## Mg₆AgZn₂ (P3̄m1, #164)
r2SCAN meta-GGA results
plasma frequency ωp: 6.62 eV
Fermi velocity vF (rms): 10.4 ×10⁵ m/s
product of electrical resistivity ρ and carrier mean free path λ: 12.3 ×10⁻¹⁶ Ω m²
minimum unscreened plasma frequency: 6.11 eV
maximum Drude plasma frequency: 6.86 eV
resistivity × MFP along the best axis: 11.5 ×10⁻¹⁶ Ω m²

## Pd₂Pt₉Au (P4/mmm, #123)
r2SCAN meta-GGA results
plasma frequency ωp: 6.23 eV
Fermi velocity vF (rms): 3.86 ×10⁵ m/s
product of electrical resistivity ρ and carrier mean free path λ: 5.99 ×10⁻¹⁶ Ω m²
minimum unscreened plasma frequency: 6.08 eV
maximum Drude plasma frequency: 6.30 eV
resistivity × MFP along the best axis: 5.78 ×10⁻¹⁶ Ω m²

## Sr₃NiZn₃ (C2/m, #12)
r2SCAN meta-GGA results
plasma frequency ωp: 2.84 eV
Fermi velocity vF (rms): 3.52 ×10⁵ m/s
product of electrical resistivity ρ and carrier mean free path λ: 24.2 ×10⁻¹⁶ Ω m²
minimum unscreened plasma frequency: 2.16 eV
maximum Drude plasma frequency: 3.35 eV
resistivity × MFP along the best axis: 19.1 ×10⁻¹⁶ Ω m²

## AgIn (C2/m, #12)
r2SCAN meta-GGA results
plasma frequency ωp: 7.55 eV
Fermi velocity vF (rms): 12.6 ×10⁵ m/s
product of electrical resistivity ρ and carrier mean free path λ: 11.3 ×10⁻¹⁶ Ω m²
minimum unscreened plasma frequency: 7.37 eV
maximum Drude plasma frequency: 7.76 eV
resistivity × MFP along the best axis: 10.6 ×10⁻¹⁶ Ω m²